Calculated properties

* tetragonal BaTiO3 (P4mm), -1% uniaxial strain along [001]: rigid-ion Morse (force field) (remark: doubtful) energy relative to the unstrained structure 0.532 meV atom⁻¹, uniaxial stress (tension positive) -1.359 GPa
* Sr$_{2}$TiSnO$_{6}$ (I4/m), +1% strain applied along the [001] axis: DFT (PBE) energy relative to the unstrained structure 0.825 meV atom⁻¹, uniaxial stress (tension positive) 2.134 GPa
* wurtzite copper(I) chloride, +1% isotropic strain within the (0001) plane: revPBE energy relative to the unstrained structure 0.640 meV atom⁻¹, average in-plane stress (tensile positive) 0.611 GPa
* HgZn$_{7}$SeTe$_{7}$ (Pm), +2% strain applied along the [001] axis: PET-OMat-S (machine-learned potential) energy relative to the unstrained structure 2.709 meV atom⁻¹, uniaxial stress (tension positive) 1.464 GPa